First-principles data

Task: estimate the r²SCAN+rVV10 shifted to the HSE06 gap result for CmHBr2 (space group P63/mmc).
Answer: E_onset (direct absorption, α = 1/μm) 4.53 eV, theoretical absorption threshold measured from the band-gap energy 0.08 eV, E_onset (direct absorption, α = 10/μm) 4.71 eV, direct absorption coefficient at 589 nm 0.00 per μm and ideal PCE at 0.5 μm absorber thickness (direct transitions only) 0.0 %